First-principles data

According to r2SCAN, an O atom (bonded to 1 Ga and 2 Zn at 1.77 to 1.94 Å) in low-density amorphous InGaZnO<sub>4</sub> (5.53 g/cm³) (melt-quench model no. 4, without defects) (remark: such values missed their lab check; a learned potential made the glass; the sign means little, as η is near 1) has a ¹⁷O C_Q of 5.36 MHz and an asymmetry parameter of the nuclear quadrupole interaction of 0.95.